First-principles data

DFT-PBEsol gives the (11-20) surface of Zr2O in P-3m1 (8.2 Å film) a vacuum work function of 3.0 eV.

DFT-HSE06 gives a film with its surfaces parallel to the (100) planes of Sc<sub>2</sub>Zn<sub>2</sub>Sn (thickness ≈ 10 Å, indices referred to the ordered cell, Hf substituted for the outermost Sc) a vacuum work function of 3.9 eV.

DFT-HSE06 predicts that SrAuZn<sub>2</sub>Sn(100) in I4mm (thickness t = 6.7 Å) has a vacuum work function of 3.8 eV.

DFT-r2SCAN gives ScRhCuAl(110) in F-43m (thickness t = 8.7 Å) a vacuum work function of 4.0 eV.

DFT-PBEsol gives CoNi<sub>2</sub>Zn(100) in I4/mmm (thickness t = 5.3 Å) a vacuum work function of 4.8 eV.

HSE12 gives the (11-20) surface of CaYRh4Sn2 in P-6m2 (4.4 Å film) (remark: doubtful) a vacuum work function of 3.6 eV.

DFT (LDA) gives MgB<sub>4</sub>(001) in Pnma (thickness t = 3.7 Å) a vacuum work function of 4.2 eV.

DFT (LDA) gives the (100) surface of TaNb3C2 in Pmn21 (9.2 Å film) a vacuum work function of 3.4 eV.

r2SCAN+SOC predicts that SrRhSn(100) in P4/nmm (thickness t = 13.4 Å) has a vacuum work function of 3.1 eV.

DFT-r2SCAN gives ordered Hf<sub>0.8</sub>Ti<sub>0.2</sub>N(100) in I4/m (thickness t = 7.0 Å) a vacuum work function of 2.5 eV.

DFT-HSE06 predicts that Pt<sub>3</sub>S<sub>4</sub>Te<sub>2</sub>(010) in C2/m (thickness t = 11.3 Å) has a vacuum work function of 5.7 eV.

DFT-r2SCAN predicts that fcc Ni(111) (thickness t = 12.0 Å) has a vacuum work function of 4.9 eV. Experiment gives it a work function of 5.2 eV ((111) face).